GeMn2Ta [P4/mmm] was studied in DFT-HSE06, where its near-Fermi-level density of states (DOS, window half-width ≈ 0.4 eV) equals 0.318 states/eV per atom, its DOS spin polarization near EF equals -25.37 % and its maximum site-projected spin moment equals 1.491 μ_B. AlGaZr4 [P4/mcc] was studied in DFT-r2SCAN, where its near-Fermi-level density of states (DOS, window half-width ≈ 0.4 eV) equals 1.055 states/eV per atom. Within DFT-r2SCAN, Hf at the Y position in YZr11 [P6/mmm] (1 in 4) is found to have a near-Fermi-level density of states (DOS, window half-width ≈ 0.4 eV) of 1.154 states/eV per atom. Within DFT (LDA), Bi2RuZr6 [P31m] is found to have a near-Fermi-level density of states (DOS, window half-width ≈ 0.4 eV) of 0.953 states/eV per atom. Mg at the In position in Hf3In3Ti2 [P63/mcm] (16.7% Mg) was studied in GAM, where its near-Fermi-level density of states (DOS, window half-width ≈ 0.4 eV) equals 1.187 states/eV per atom. Cd at the Al position (site 1 of 2) in Al3Cu [I4/mmm] (1 in 24) was studied in DFT-HSE06, where its near-Fermi-level density of states (DOS, window half-width ≈ 0.4 eV) equals 0.315 states/eV per atom. Hf at the Ti position (next to 4 Co, 6 Ti and 4 W) in Co3Ti4W [P4/mmm] (1 in 16) was studied in DFT-PBEsol, where its near-Fermi-level density of states (DOS, window half-width ≈ 0.4 eV) equals 1.020 states/eV per atom. Within DFT-HSE06, a neutral missing C atom (next to 3 Hf and 3 Mo) in C2Hf3MoSi2 [P3m1] (32-atom cell) is found to have a near-Fermi-level density of states (DOS, window half-width ≈ 0.4 eV) of 0.277 states/eV per atom. Within optB88-vdW, Au at the Pt position in LaPdPt2Si2 [C2/m] (1 in 8) is found to have a near-Fermi-level density of states (DOS, window half-width ≈ 0.4 eV) of 0.496 states/eV per atom. AlAu2Mg3Y3 [P31m] was studied in revTPSS, where its near-Fermi-level density of states (DOS, window half-width ≈ 0.4 eV) equals 0.620 states/eV per atom. Within HISS, a neutral missing In atom in CaIn2Pd4Sr [P-6m2] (32-atom cell) is found to have a near-Fermi-level density of states (DOS, window half-width ≈ 0.4 eV) of 0.355 states/eV per atom. Ga4InIrY [P4/mmm] was studied in HSE12s, where its near-Fermi-level density of states (DOS, window half-width ≈ 0.4 eV) equals 0.245 states/eV per atom. Within r²SCAN+rVV10, Pt at the Cu position in CuNiSc [I4mm] (1 in 9) is found to have a near-Fermi-level density of states (DOS, window half-width ≈ 0.4 eV) of 0.683 states/eV per atom. A neutral missing Y atom in AgPdY2 [P4/mmm] (32-atom cell) was studied in DFT-HSE06, where its near-Fermi-level density of states (DOS, window half-width ≈ 0.4 eV) equals 0.590 states/eV per atom. Sb substituting for W (site 2 of 3) in V2W3N5 [Cm] (1 in 9) was studied in DFT-r2SCAN, where its near-Fermi-level density of states (DOS, window half-width ≈ 0.4 eV) equals 0.235 states/eV per atom. Neutral antisite Y on the Cu sublattice in CuNiYZn [R3m] (32-atom cell) was studied in DFT-PBEsol, where its near-Fermi-level density of states (DOS, window half-width ≈ 0.4 eV) equals 0.625 states/eV per atom. Within DFT-PBEsol, Ir2Pt2Rh3 [C2/m] is found to have a near-Fermi-level density of states (DOS, window half-width ≈ 0.4 eV) of 1.322 states/eV per atom, a VRH shear modulus G of 167.6 GPa, a VRH Young's modulus of 428.1 GPa, a highest Γ-point phonon frequency of the simulation cell of 219.6 cm^-1, a ν (Hill average) of 0.277 and an aggregate compressional wave velocity VP of 5.455 km s⁻¹. A neutral missing Ba atom (next to 4 Cu and 8 Ge) in Ba2CuGe3 [Fmmm] (24-atom cell) was studied in DFT-PBEsol, where its near-Fermi-level density of states (DOS, window half-width ≈ 0.4 eV) equals 0.430 states/eV per atom. Within DFT-HSE06, Pt at the Rh position in InRh2U2 [P4/mbm] (25% Pt) is found to have a near-Fermi-level density of states (DOS, window half-width ≈ 0.4 eV) of 0.601 states/eV per atom, a DOS spin polarization near EF of 15.84 %, a total spin magnetic moment of the cell of 9.026 μ_B and a maximum site-projected spin moment of 2.034 μ_B. Within MS-PBEl, Nb at the Ga position in L12 Fe3Ga (1 in 8) is found to have a near-Fermi-level density of states (DOS, window half-width ≈ 0.4 eV) of 0.561 states/eV per atom, a DOS spin polarization near EF of -46.18 %, a total spin magnetic moment of the cell of 54.8 μ_B and a maximum site-projected spin moment of 2.384 μ_B. Hf6Ga2N [P-3m1] was studied in DFT-PBEsol, where its near-Fermi-level density of states (DOS, window half-width ≈ 0.4 eV) equals 0.808 states/eV per atom, its C11 equals 160.0 GPa, its C12 equals 156.3 GPa, its C13 equals 80.20 GPa, its C33 equals 241.0 GPa and its C44 equals 55.69 GPa. Within GAM, Y6NiSn2 [P-62m] is found to have a near-Fermi-level density of states (DOS, window half-width ≈ 0.4 eV) of 1.229 states/eV per atom. Within DFT-PBEsol, a neutral Sr vacancy in Sr2IrPt3Al4 [P-4m2] (30-atom cell) is found to have a near-Fermi-level density of states (DOS, window half-width ≈ 0.4 eV) of 0.405 states/eV per atom. Within DFT-PBEsol, CaNi4Sb2 [P42/mnm] is found to have a near-Fermi-level density of states (DOS, window half-width ≈ 0.4 eV) of 0.856 states/eV per atom.